ordered Hf0.5Zr0.5SSe, 2D sheet by AM05 => electron affinity 5.3 eV
chalcopyrite zinc tin diphosphide (110) in #122, 8.0 Å thick film by DFT-PBEsol => electron affinity 4.5 eV; vs experiment: ZnSnP2 (chalcopyrite, I-42d): electron affinity = 4.25 eV
ordered GeSb2S1.5Te2.5 in #6, 2D sheet, 1 monolayer by rev-vdW-DF2 (remark: doubtful) => electron affinity 5.3 eV
GaAl2SbAs2 in I-4m2, (100) surface, 4.2 Å film by DFT-PBE => electron affinity 3.9 eV